DFT results

Q: What does PBE+D3(BJ) give for AuAgInSn (P2/m, No. 10) (superlattice with 2/2 periodicity)?
A: The density of states within about 0.4 eV of the Fermi level is 0.352 states/eV per atom.

Q: What does DFT-LDA give for PdBr2 (C2/c) (remark: doubtful: it includes the strain energy of another functional's geometry)?
A: The formation energy is -0.54 eV per atom.
Experiment gives PdBr2 (P21/c) a formation enthalpy of -103.4 kJ/mol (298 K).

Q: What does DFT (r2SCAN) give for HfTiSiGe (Pm)?
A: The volume is 16.4 Å³ per atom.

Task: estimate the hybrid DFT (HSE06) result for a two-dimensional structure of WS2.
Answer: calculated smallest direct gap 2.386 eV

Q: What does DFT (r2SCAN) give for In2B2N2SbAs (R3m, No. 160) (superlattice with 2/2 periodicity)?
A: The formation energy is -0.06 eV per atom.

Task: estimate the DFT (PBE) result for SiGeN2O (Cm, No. 8) (superlattice with 1/1 periodicity).
Answer: density 3.639 g/cm³, mean distance to the nearest neighbour 1.730 Å, lattice constant a 5.688 Å, lattice constant b 9.201 Å, lattice constant c 5.048 Å and β of the conventional cell 90.52 °

Q: What does DFT-LDA give for a two-dimensional structure of MoSTe (bilayer, parallel stacking, Te over Mo) (remark: doubtful)?
A: The work function is 6.06 eV.

Q: What does DFT (r2SCAN) give for Na2TaNbO6 (Pmm2, No. 25) (superlattice with 1/1 periodicity)?
A: The density is 5.580 g/cm³, the mean distance to the nearest neighbour is 2.033 Å, the lattice constant a is 3.929 Å, the lattice constant b is 5.589 Å, the lattice constant c is 5.636 Å and the mean distance from Nb to its 6 nearest neighbours is 1.983 Å.

Task: estimate the PBE+D3(BJ) result for a two-dimensional structure of MnBi2Te4 (bilayer, parallel stacking, Te over Bi).
Answer: lattice constant a 4.261 Å, mean distance to the nearest neighbour 2.968 Å, height between the outermost atoms 24.68 Å and spacing of the two layers' centres 13.83 Å

Task: estimate the DFT (PBEsol) result for MnCrNi2As2 (Pmm2, No. 25) (superlattice with 1/1 periodicity).
Answer: formation energy -0.18 eV per atom

Q: What does DFT (PBE) give for In2GaAlSb2As2 (Pm, No. 6) (superlattice with 1/1 periodicity)?
A: The volume is 29.8 Å³ per atom.

Task: estimate the DFT-LDA result for a sheet of Cr2Se2Te (remark: doubtful).
Answer: work function 5.30 eV